Simulation summary

Calculations on monoclinic Ni1 P4 Pt1 (P2$_{1}$/c, #14) with r²SCAN yield a shear modulus G of 126 GPa and a Young's modulus of 302 GPa.
With r²SCAN, we obtain for hexagonal C3 Nb2 W1(30$\bar{3}$1) (P$\bar{6}$2m, #189) an E$_{surf}$ of 2.72 J m⁻².
With r²SCAN, we obtain for monoclinic La5 N1 Se4(10$\bar{1}$) (C2/m, #12) (remark: on (10−1), with the saddle 0.36 eV below the gas) an E$_{a}$(NH$_{3}$(g) dissociative adsorption, r2SCAN) of 0.00 eV.
With HSE06, we obtain for rhombohedral Hf1 La1 Se6 Y1 Yb1 (R3, #146) a calculated E$_{g}$ (direct) of 1.72 eV and a calculated SOC-corrected band gap of 1.12 eV.
Calculations on rhombohedral Br3 I3 La1 Y1 (R3, #146) with HSE06 yield an average volume per atom of 48.4 Å³/atom.
Calculations on tetragonal Ge1 Re1 Sb1 (P4/nmm, #129) with PBEsol yield a net spin moment of 0.00 μ_B/atom.
Calculations on trigonal F2 Mg1 (P$\bar{3}$m1, #164) with HSE06 yield a heat of formation of -3.58 eV/atom. When F2 Mg1 (sellaite, P42/mnm) is measured, the formation enthalpy is -1102 kJ/mol (298 K).
With PBEsol, we obtain for MgB2C2 (P-31m) an average volume per atom of 9.4 Å³/atom.
Calculations on tetragonal Ho2 La1 Pr1 Sb2 Se2 (I4/mmm, #139) with r²SCAN yield a heat of formation of -1.75 eV/atom.
With r2SCAN+rVV10, we obtain for alpha-HgI$_{2}$(111) an E$_{surf}$ of 0.22 J m⁻².
With r²SCAN, we obtain for Y5Pd2Cu2 (I4/mmm) an average volume per atom of 22.4 Å³/atom.
With r2SCAN+rVV10, we obtain for the (110) surface of KSiTe (Fm-3) an E$_{surf}$ of 0.34 J m⁻².
Calculations on trigonal Li4 Mg2 Si1 Te2 (P$\bar{3}$m1, #164) with r²SCAN yield a r2SCAN-calculated ε$_{inf}$ of 7.07.
With HSEsol, we obtain for triclinic Al31 As16 Ge2 Sb15 (P1, #1) a net spin moment of 0.00 μ_B/atom.
Calculations on tetragonal F1 In1 Ra2 Sb2 (P$\bar{4}$m2, #115) with r2SCAN+rVV10 yield an average volume per atom of 32.8 Å³/atom.
Calculations on rhombohedral Au1 Ga1 O2 (R$\bar{3}$m, #166) with r²SCAN yield a calculated bandgap of 0.23 eV.
Calculations on tetragonal Br2 I2 Na2 Pd5 Si1 (I4/mmm, #139) with r2SCAN+rVV10 yield an average volume per atom of 22.8 Å³/atom.
Calculations on monoclinic Hf1 O7 Ta2 (Cm, #8) with r²SCAN yield a bulk elastic modulus of 191 GPa.
With r2SCAN+U, we obtain for tetragonal Ge1 Mn2 O6 (P4$_{2}$/mnm, #136) an average volume per atom of 9.3 Å³/atom.
Calculations on tetragonal Al2 Br2 Li3 Sb1 Te2 (I$\bar{4}$m2, #119) with r²SCAN yield a r2SCAN-calculated ε$_{inf}$ of 4.95.
With r²SCAN, we obtain for Ca2SiS4 (P21) a shear modulus G of 25 GPa and a Young's modulus of 63 GPa.
With r²SCAN, we obtain for tetragonal Cu2 Nb1 Ni5 Te2(001) (I4/mmm, #139) a vacuum work function of 3.68 eV.
With r2SCAN+rVV10, we obtain for SnGe4Si3 (Amm2) an average volume per atom of 22.8 Å³/atom.
Calculations on the (1-21) surface of Pb12HgZr11O36 (P1) with r²SCAN (remark: perhaps lowered by a distortion) yield an E$_{surf}$ of 0.82 J m⁻².